Al4SiC4 in P63mc, at 3 GPa / HSE06 / mean electron effective mass: 0.33 electron masses
AlAsInP in P3m1 / MGGAC / mean electron effective mass: 0.39 electron masses
C20H17ClN2O4 in P1, at a pressure of 2 GPa / rVV10 (remark: doubtful) / mean electron effective mass: 5.01 electron masses
HgPb2S2Te in I-4m2 / AK13 / mean electron effective mass: 1.44 electron masses
CsPbCO3H in P-6m2, at a pressure of 1.5 GPa / GLLB-SC (remark: doubtful) / mean electron effective mass: 0.25 electron masses
HfO8Ti2Zr in Cm, (001) plane strained biaxially by -2.4% / GLLB-SC / mean electron effective mass: 1.38 electron masses
MgPbS2 in Pmmn / TASK / mean electron effective mass: 0.45 electron masses
O8Si3Sn in Immm, -2.25% [100] uniaxial strain, lateral dimensions fixed / r2SCAN / mean electron effective mass: 0.38 electron masses
B3 beryllium monosulfide, (111) biaxial strain, ε∥ = +1.5%, ε⊥ = 0 / WC / mean electron effective mass: 0.37 electron masses
InAlB2P4 in I-42m / HSE06 / mean electron effective mass: 0.45 electron masses
Cd3O6Y2 in R3m, at the lattice parameters of Mg3Y2O6 / PBEsol / mean electron effective mass: 0.25 electron masses
AgHS in Aem2 / r2SCAN+D3(BJ) / mean electron effective mass: 0.48 electron masses
Bi2GeTe4 in R-3m, uniaxially strained by -3.6% along [11-20] / TASK / mean electron effective mass: 0.20 electron masses
Al8C2OS7 in Cm, (010) plane strained biaxially by +1.5% / r2SCAN / mean electron effective mass: 0.34 electron masses
Ca2Ga2O5 in Ima2, +1% biaxial strain in the (001) plane / r2SCAN / mean electron effective mass: 0.32 electron masses
CH4 (methane) in I-43m, at a pressure of 1 GPa / LDA / mean electron effective mass: 0.63 electron masses
Sn2HfSe5S in Cm / MS-PBEl / mean electron effective mass: 0.87 electron masses
Pb3Sn3S4Se2 in P3m1 / MS0 (remark: doubtful: the gap is so narrow that the bands may be inverted) / mean electron effective mass: 0.31 electron masses
CsHI2 in I4/mcm, -0.5% uniaxial strain along [100] / HSE06 / mean electron effective mass: 0.66 electron masses
BaBr6Si in Fm-3m / PBEsol (remark: doubtful) / mean electron effective mass: 0.43 electron masses
SrZrTi2O7 in C2 / optB88-vdW / mean electron effective mass: 2.02 electron masses
O11Sc2Si4 in P-1, uniaxially strained by -1.6% along [100] / rev-vdW-DF2 / mean electron effective mass: 1.25 electron masses
HInO3Se in P-1, at the lattice parameters of InSeO3F / r2SCAN / mean electron effective mass: 0.61 electron masses
AlGaTa2O8 in Cm / PBEsol (remark: doubtful) / mean electron effective mass: 1.33 electron masses
Au2HgS3SeSi in Cm / HSE06 / mean electron effective mass: 0.34 electron masses
GeO8SiTi2 in I-4m2 / PBEsol / mean electron effective mass: 3.83 electron masses
AgAlBr3H in P1 / PBEsol / mean electron effective mass: 0.93 electron masses
Ba4O5Pb in I4 / PBEsol (remark: doubtful) / mean electron effective mass: 0.68 electron masses
C2Cu2N2SeTe in P3m1 / PBEsol+D3(BJ) / mean electron effective mass: 0.41 electron masses
C5RuSe5 in C2/c / r2SCAN+rVV10 / mean electron effective mass: 2.90 electron masses
SnSeO in P31, -0.5% biaxial strain in the (0001) plane / PBEsol / mean electron effective mass: 0.23 electron masses
Sc2Te3 (scandium sesquitelluride) in R-3c / r2SCAN (remark: doubtful) / mean electron effective mass: 0.75 electron masses